[r²SCAN] high-temperature hexagonal barium monoaluminate, P_{O} center (5-fold site), 1 out of 24: total spin magnetic moment of the cell = 1 Bohr magnetons, largest single-site spin moment (m_max) = 0.432 Bohr magnetons
[BEEF-vdW] RhCu2Zn5 in C2/m, neutral Rh-on-Zn antisite (next to 4 Cu, 2 Rh and 6 Zn), 32-atom cell: average DOS within approximately ±0.4 eV of the Fermi level = 0.310 states/eV per atom
[r2SCAN+rVV10] YNiCuSi2 in I-4m2, (100) surface, 5.9 Å film: work function Φ = 4.35 eV
[HSE] Rh2BiPS2 in P21: optical absorption threshold at 10 per micron = 1.817 eV, reflectance (589 nm) = 47.52 %, n(589 nm) = 5.085, optical constant k at λ = 589 nm = 1.317, n(193 nm) = 1.954, optical constant k at λ = 193 nm = 2.150
[HSE] CsRb2Au3SbAs in R3m: computed electronic band gap = 1.75 eV
[BEEF-vdW] rhombohedral GaYSe2 in R-3m: computed electronic band gap = 0.74 eV
[HSE] cubic GaCoMo in F-43m: computed Eg (direct) = 0.319 eV, orientationally averaged effective hole mass (harmonic average) = 0.083 mₑ
[r2SCAN+SOC] (100)-oriented tetragonal ZrScTe surface in P4/nmm, film thickness 12.2 Å: computed electronic band gap = 0.00 eV
[r²SCAN] trigonal Fe3LaBa2O9 in P-3m1: a = 5.559 Å, unit cell dimension c = 6.782 Å
[r²SCAN] AlZr3C2 MAX phase, Sb_{Zr} center (6-fold site), 1 out of 18: a = 3.340 Å, unit cell dimension c = 19.92 Å, average bond length at the dopant site (6 nearest neighbors) = 2.416 Å, atomic volume change ΔΩ/Ω0 = 0.192 %
[HSE12s] (11-20)-oriented trigonal Al3BN2P2 surface in P3m1, film thickness 4.9 Å: computed electronic band gap = 2.17 eV
[LDA] Ti2Si in P31m, neutral H interstitial, 27-atom cell: average DOS within approximately ±0.4 eV of the Fermi level = 0.670 states/eV per atom
[r2SCAN+rVV10] orthorhombic AlZn2NO2 in Cmc21: computed largest gap near EF = 2.267 eV, computed HOMO-LUMO gap = 2.267 eV
[GGA-PBEsol] trigonal In3Cu8Mg in P3m1, neutral V_{Cu} center (site 1 of 4), 36-atom supercell, referenced to the pure elements: defect formation enthalpy ΔHf = 0.96 eV
[r²SCAN] monoclinic Ni6Rh3VTa2 in C2/m: average nearest-neighbor distance around V (CN = 12) = 2.592 Å, average nearest-neighbor distance around Ta (CN = 12) = 2.616 Å
[LAK] CdPbP2 in I-42d: E_f = -0.01 eV atom⁻¹
[GAM] tetragonal Zr2Sb in I4/mmm: average DOS within approximately ±0.4 eV of the Fermi level = 0.720 states/eV per atom
[B3LYP] monoclinic Ga3In3B2As8 in Pm, Al_{In} center (site 2 of 3), 1 out of 6: computed largest gap near EF = 0.797 eV, computed HOMO-LUMO gap = 0.797 eV
[LDA] trigonal Sn3TiSSe7 in P3m1, P_{Se} center (site 4 of 7), 1 out of 28 (remark: doubtful: the moment doesn't fit the electron count, so bands are partly filled on this k-mesh): total spin magnetic moment of the cell = 0.515 Bohr magnetons, largest single-site spin moment (m_max) = 0.079 Bohr magnetons
[rev-vdW-DF2] (010)-oriented orthorhombic PtPd2Ge2 surface in Cmc21, film thickness 6.8 Å (remark: doubtful: it includes the strain energy of another functional's geometry): surface energy per unit area = 1.11 J/m2
[GGA-PBEsol] (110)-oriented monoclinic Ta2S3 surface in P21/m, film thickness 5.7 Å: average DOS within approximately ±0.2 eV of the Fermi level = 0.259 states/eV per atom
[LDA] orthorhombic ZnAg2Pt6 in Fmmm (remark: doubtful: it includes the strain energy of another functional's geometry): E_f = -0.07 eV atom⁻¹
[r2SCAN+D3(BJ)] monoclinic hafnium pentatelluride (HfTe5) in Cm, freestanding sheet, 2 monolayers: energy of cleavage = 0.33 J/m2
[r²SCAN] (0001)-oriented rhombohedral Pt3RhSb8 surface in R-3, film thickness 7.4 Å: ⟨dNN⟩ = 2.666 Å, distance between the top and bottom atomic planes of the slab = 5.943 Å, shortest interatomic distance = 2.650 Å
[HSE12] SrCuBi in P63/mmc, (11-20) surface, 9.2 Å film: computed electronic band gap = 1.13 eV
[rVV10] Sc2IrAl in Fm-3m, Ta substituting for Sc, 1 in 16 (remark: doubtful: it includes the strain energy of another functional's geometry): ΔE_sub = 1.23 eV
[HSE] tetragonal SnMnAg2S4 in I-42m: average DOS within approximately ±0.4 eV of the Fermi level = 0.000 states/eV per atom, largest single-site spin moment (m_max) = 4.491 Bohr magnetons
[PET-MAD-S 1.6 (machine-learned potential)] tetragonal Ru2VMg in P4/mmm: E_f = -0.29 eV atom⁻¹
[r²SCAN] orthorhombic ZnIr3La2Ge4 in C222, neutral V_{La} center, 30-atom supercell, referenced to the pure elements: defect formation enthalpy ΔHf = 4.33 eV
[r²SCAN] Sc2AsSb in P63/mmc, neutral As-on-Sb antisite, 32-atom cell, from the pure elements: defect formation enthalpy ΔHf = -0.67 eV
[GGA-PBEsol] tetragonal MnMoNbTa in P4mm: incompressibility = 239 GPa
[r2SCAN0] tetragonal ZnCdSi2As4 in I-4: computed largest gap near EF = 2.709 eV, computed HOMO-LUMO gap = 2.709 eV